V_O near the m-HfO2(001)/a-SiO2 interface (0.2 Å into the monoclinic HfO2 from interface 1, at a site bonded to 2 Hf + 1 Si) was studied in TASK (remark: one site in one model; one charge is only metastable; the same calculation in HSE06 missed its lab check), where its height of the -1/-2 charge-state transition level above the valence band maximum of monoclinic HfO2 equals 5.62 eV.